Calculated properties

Calculations on an isolated Cr atom on Ru(0001) precovered with 1 ML of fcc-site H with r2SCAN+rVV10 yield a nearest-neighbour distance to H at the saddle point for the most facile hop of 1.84 angstrom, a vertical distance above the clean surface's outermost atom at the saddle of the minimum-barrier hop of 1.14 angstrom, a Bader charge at the saddle point of the lowest-barrier hop of 0.82 e and a magnitude of the Hirshfeld atomic spin population N↑ − N↓ of the adatom at the easiest hop's saddle point of 4.22 μ_B.
Calculations on a single Si adatom on 4H-SiC(0001), with one H on each top Si atom with r2SCAN+rVV10 yield a nearest-neighbour distance to H at the saddle point for the most facile hop of 1.65 angstrom, a vertical distance above the clean surface's outermost atom at the saddle of the minimum-barrier hop of 0.74 angstrom, a Bader charge at the saddle point of the lowest-barrier hop of 0.66 e and a magnitude of the Hirshfeld atomic spin population N↑ − N↓ of the adatom at the easiest hop's saddle point of 0.00 μ_B.